Task: estimate the r2SCAN+rVV10 result for a shorted capacitor of polar (Pca21) ZrO2 (001) between Ti-ended TiN(111) electrodes (8 cation planes thick, rock-salt TiN strained to fit the film, abrupt single-domain model, polarization counted from cubic fluorite, with 1/2 O added and 1/2 H added for each outermost cation at its top interface, polarized away from the top interface) (remark: not checked against measurements; includes any change in the interface's reconstruction).
Answer: interface hydroxylation energy per OH relative to the stoichiometric interface, from O2 and H2 at 0 K, uncorrected -5.96 eV per OH added

Task: estimate the r2SCAN+rVV10 result for a ferroelectric o-phase (Pca21) Hf0.5Zr0.5O2 (001) layer between two grounded O-terminated RuO2 (100) contacts (8 cation planes thick, ordered alloy, rutile RuO2 strained to fit the film, abrupt single-domain model, polarization counted from cubic fluorite, with 1/2 O added and 1/2 H added for each outermost cation at its top interface, polarized away from the top interface) (remark: not checked against measurements; an energy is sensitive to spin; the film became distorted at an interface; the reference film became distorted at an interface; includes any change in the interface's reconstruction).
Answer: interface hydroxylation energy per OH relative to the stoichiometric interface, from O2 and H2 at 0 K, uncorrected -0.81 eV per OH added